Calculated properties

1. 4H-silicon carbide, defect pair of chlorine on the carbon site and phosphorus on the silicon site, 4H polytype, charge 0, on the C site with 4 Si at 1.88 to 1.90 Å and the Si site with 4 C at 1.89 to 1.90 Å, atom: Si with 3 C at 1.85 Å and 3 Si at 2.48 to 2.50 Å, 2.6 Å from the defect: PBEsol ΔSCF on r2SCAN geometries (remark: such values missed their lab check; the frozen core may make Si's shifts 10 to 20% too large) Si 2p XPS chemical shift vs. the equivalent site in the defect-free crystal -0.96 eV, Si 2p XPS chemical shift vs. the mean of all silicon sites in the defect-free crystal -0.98 eV
2. cobalt monosilicide (CoSi) (P213, no. 198), interstitial helium, another low site, He next to 1 Co and 3 Si, 1.51 Å from the nearest ideal Co site: PBEsol on rescaled r2SCAN geometries (remark: not checked against measurements) energy relative to the most stable r2SCAN site (He with 2 Co and 1 Si neighbors) excluding zero-point energy 0.11 eV
3. gas-phase reaction MoCp2 + Si(OH)(NH2)3 → MoH(OSi(NH2)3)Cp2, second reactant: a molecular model of a silanol on nitride; surface modeled: silicon nitride: ωB97M-V//ωB97X-D3(BJ) Eckart tunneling coefficient of the highest-lying TS along the singlet reaction path at 100 °C 3.6, Eckart tunneling coefficient of the highest-lying TS along the singlet reaction path at 200 °C 2.1, Eckart tunneling coefficient of the highest-lying TS along the singlet reaction path at 300 °C 1.7, Eckart tunneling coefficient of the highest-lying TS along the singlet reaction path at 400 °C 1.4
4. SnO2 (P42/mnm) heavily doped with Se to 1.7×10²¹ cm⁻³ (3.12% substitution of O), periodic array of neutral dopants, at the undoped r2SCAN lattice, site symmetry m, no spin-orbit coupling: TASK on r2SCAN geometries (remark: not checked against measurements; another form is close in energy, and other methods may prefer it) theoretical mean energy of the lowest impurity band in the gap above the valence band edge 0.40 eV, theoretical E_min(IB) − E_VBM for the lowest in-gap impurity band 0.29 eV, theoretical top of the lowest impurity-derived gap band above Ev 0.51 eV, occupation of the lowest dopant-induced band in the gap 100 %, localisation on the Se atom of the lowest in-gap impurity band 25 %, fraction on the neighbours of Se of the lowest impurity band in the gap 10 %
5. polar orthorhombic (Pca21) ZrO2 with Sn on 6.25% of the cation sites, (111) film at -2% biaxial strain, one quasi-random Zr30Sn2O64 cell: LDA (remark: not checked against measurements) εr^S (static, mean) 23.0, static dielectric constant normal to the film at fixed strain 24.0, mean high-frequency relative permittivity 5.49, static dielectric constant for E ∥ a (long axis), clamped cell 19.9, εb at fixed strain (static) 24.2, static dielectric constant along the polar c axis at fixed strain 24.9
6. tetragonal strontium titanate (I4/mcm, no. 140), silver on the titanium site, charge 0, spin 1/2, about C1 symmetry: PBEsol on HSE06 geometries (remark: this charge is never the stable one; some of the distortion may be the host's own) total spin population on the Ag atoms 0.34 electrons, total spin population on the O atoms 0.60 electrons, total spin population on the Sr atoms -0.01 electrons, total spin population on the Ti atoms 0.08 electrons
7. gaseous 1,3-butadiene, C atom (bonded to H and 2 C; one of 2 alike), isolated molecule: CCSD(T) with a fixed core hole on r2SCAN+rVV10 geometries C 1s BE shift from C with 4 bonded H neighbors in CH4 vapor 0.00 eV
8. rock-salt magnesium oxide, defect pair of nitrogen on the oxygen site and sodium on the magnesium site, in its lowest form at each charge: HSE06 (remark: the supercell may bias an open shell's anisotropy; not checked against measurements) minimum dE_f/dε over defect orientations for biaxial tensile strain in the (001) plane, q = -1, EF at the VBM -127 meV/%, biaxial strain coefficient of the defect formation energy ((001) plane, tensile positive), highest value over all orientations, charge state -1, Fermi energy at the valence-band edge -119 meV/%, dE_f/dε for uniaxial stress ∥ [110] (ε > 0 in tension, q = -1, EF = E_VBM, min. over orientations) -60 meV/%, max ∂E_form/∂ε for [110] uniaxial stress, tension positive, maximum taken over orientations, charge state q = -1, εF = VBM -57 meV/%
9. aqueous Ge-O scission with HF2⁻ as the etching species (GeH(SiH3)2-OH cluster for SiGe), 3 further explicit waters, etchant at 1 mol/L, associative path: PBE0-D3(BJ)/SMD//B3LYP-D4 (remark: this method missed its lab check; no saddle was found, so a constrained structure stands in for it) activation free energy from the separated reactants to the first transition state (Ge–F bond formation) at 25 °C 49.6 kJ mol⁻¹, Gibbs free energy of TS3 (Ge-O bond cleavage) relative to the separated reactants at 25 °C 33.6 kJ mol⁻¹
10. amorphous indium gallium zinc oxide with an atomic ratio of In:Ga:Zn = 2:1:3, O atom (bonded to 4 Zn; 2.93 Å from the defect) at an O vacancy holding one H (charge +1; as H on metal; the missing O was bonded to 2 In and 2 Zn; nearest metals Zn at 1.8 Å, In at 2.0 Å, In at 2.5 Å, Zn at 2.7 Å and In at 3.5 Å): HSE06 on r2SCAN geometries (remark: such values missed their lab check; a learned potential made the glass) C_Q(¹⁷O) 1.17 MHz
11. Si2H6 adsorbed on CsCl-type RuSi(110), Ru/Si termination, Cl precoverage 7.2 nm⁻², 0.97 nm² cell: r2SCAN+rVV10//rev-vdW-DF2 (remark: the same calculation in rev-vdW-DF2 missed its lab check on clean surfaces; the surface itself rearranges; the layer rearranges into a higher form than its reference, and a lower one may exist) ΔE_ads (negative for stable adsorption) -1.86 eV
12. outward diffusion of H at the Mo/Si-terminated tetragonal MoSi2(110) surface, the most weakly bound atom of an adsorbed layer of 9.3 H atoms/nm² (5 per cell), with the others left on the surface, from its most stable site up to 2.15 Å deep to that on the surface: rev-vdW-DF2 (remark: not checked against measurements) zero-point-exclusive overall barrier height 0.23 eV, ZPE correction to the activation energy -0.04 eV, attempt frequency ν0 (T = 300 °C) 1e+13 s⁻¹